Computed values

ZrNbSiC (space group P6$_3$mc) by MACE-MPA-0 (machine-learned potential) → bulk modulus 161 GPa
ZrAl$_2$Ga (space group P4/mmm) by PET-OMAD-S (machine-learned potential) → bulk modulus 94 GPa
In$_5$SnBiSb$_2$Te (space group P1) by BEEF-vdW → bulk modulus 29 GPa
ordered Mg$_{0.2}$Hg$_{0.4}$Zn$_{0.4}$Te (space group I$\bar{4}$m2) by PET-MAD-S 1.6 (machine-learned potential) → bulk modulus 41 GPa
ordered K$_{0.5}$Na$_{0.5}$TlI$_2$ (space group P2/m) by PBEsol → bulk modulus 16 GPa
Sc$_6$Sn$_2$C (space group Fm$\bar{3}$m) by SevenNet-0 (machine-learned potential) → bulk modulus 72 GPa
ordered Cd$_{0.8}$Hg$_{0.2}$S$_{0.8}$Se$_{0.2}$ (space group R3m) by PET-MAD-S 1.6 (machine-learned potential) → bulk modulus 57 GPa
RuAu3 (space group Pm-3m) by HSE06 → bulk modulus 180 GPa
MgAgPtZn (space group F$\bar{4}$3m) by PBEsol → bulk modulus 125 GPa
Ba2AlNbO6 (space group Fm-3m) by MACE-MPA-0+D3(BJ) (machine-learned potential) → bulk modulus 171 GPa
Ti$_2$Pt$_2$InSb (space group I$\bar{4}$2d) by PET-MAD-S 1.6+D3(BJ) (machine-learned potential) → bulk modulus 136 GPa
Fe$_3$PbSb$_2$ (space group P$\bar{6}$m2) by MACE-MPA-0 (machine-learned potential) → bulk modulus 71 GPa
ScNbMn$_2$ (space group P4/mmm) by PET-OMat-S (machine-learned potential) → bulk modulus 100 GPa
Ti$_4$IrRh$_3$Sb$_4$ (space group P$\bar{4}$3m) by PET-OMAD-S (machine-learned potential) → bulk modulus 135 GPa
MoPt$_2$Ag (space group P4/mmm) by MACE-MPA-0 (machine-learned potential) → bulk modulus 175 GPa
NbRuIrMo (space group Pmmm) by MACE-MPA-0 (machine-learned potential) → bulk modulus 248 GPa
Ba$_2$SrV$_2$O$_8$ (space group R$\bar{3}$m) by PBEsol → bulk modulus 82 GPa
Rh$_2$IrAl$_3$ (space group P4/mmm) by PET-OMAD-S (machine-learned potential) → bulk modulus 202 GPa
Mn$_4$Pd$_3$Cu (space group P4/mmm) by PET-OMat-S (machine-learned potential) (remark: not the ground state) → bulk modulus 121 GPa
BaAuIn$_3$ (space group I4mm) by PET-MAD-S 1.6 (machine-learned potential) → bulk modulus 52 GPa
Li2InAlS4 (space group I-42m) by PET-MAD-S 1.6 (machine-learned potential) → bulk modulus 47 GPa
AuScO2 (space group R-3m) by HSE06 → bulk modulus 148 GPa
Zr$_2$CuAs$_4$ (space group P$\bar{4}$m2) by HISS → bulk modulus 116 GPa
Ba2H7Mn (space group #8) by PET-OMat-S+D3(BJ) (machine-learned potential) → bulk modulus 39 GPa